Q: What does PET-OMAD-S (machine-learned potential) give for B2 osmium monosilicide?
A: The G_VRH is 134.8 GPa, the Young's modulus E in the Hill approximation is 349.7 GPa, the c11 is 494.9 GPa, the c12 is 182.0 GPa, the c44 is 122.1 GPa and the polycrystalline Poisson's ratio ν (Hill average) is 0.296.

Task: estimate the SevenNet-l3i5 (machine-learned potential) result for TaNbC2 (P-6m2).
Answer: G_VRH 139.6 GPa, Young's modulus E in the Hill approximation 361.9 GPa, c11 454.3 GPa, c12 193.6 GPa, c13 165.6 GPa and c33 756.6 GPa

Task: estimate the PBEsol result for ordered GaAs0.25P0.75 (P-43m, No. 215).
Answer: G_VRH 50.56 GPa, Young's modulus E in the Hill approximation 125.5 GPa, frequency of the highest optical mode at Γ in the computed cell 350.3 cm-1, mixing enthalpy with respect to F-43m GaAs and F-43m GaP 6.413 meV per atom, polycrystalline Poisson's ratio ν (Hill average) 0.241 and Vickers hardness predicted by an empirical model 7.635 GPa

Task: estimate the PET-OMAD-S (machine-learned potential) result for Zr4CN3 (Pm-3m, No. 221).
Answer: G_VRH 141.3 GPa, Young's modulus E in the Hill approximation 352.3 GPa, c11 504.0 GPa, c12 95.30 GPa, c44 110.0 GPa and polycrystalline Poisson's ratio ν (Hill average) 0.246

Q: What does PET-OMAD-S (machine-learned potential) give for NaSnP (P63mc, No. 186)?
A: The G_VRH is 17.93 GPa, the Young's modulus E in the Hill approximation is 44.97 GPa, the c11 is 70.72 GPa, the c12 is 18.95 GPa, the c13 is 15.62 GPa and the c33 is 41.84 GPa.

Q: What does PBEsol give for AlB2As3 (I-4m2)?
A: The G_VRH is 75.59 GPa, the Young's modulus E in the Hill approximation is 184.2 GPa, the c11 is 223.2 GPa, the c12 is 29.03 GPa and the c13 is 66.35 GPa.

Task: estimate the PET-OMAD-S (machine-learned potential) result for Be5Pt (F-43m, No. 216).
Answer: G_VRH 143.2 GPa, Young's modulus E in the Hill approximation 333.8 GPa, c11 370.9 GPa, c12 63.79 GPa, c44 136.7 GPa and polycrystalline Poisson's ratio ν (Hill average) 0.165

Task: estimate the PBEsol result for Cd2MgS3 (P3m1, No. 156).
Answer: G_VRH 17.67 GPa, Young's modulus E in the Hill approximation 48.30 GPa, c11 90.44 GPa, c12 48.84 GPa and c13 42.61 GPa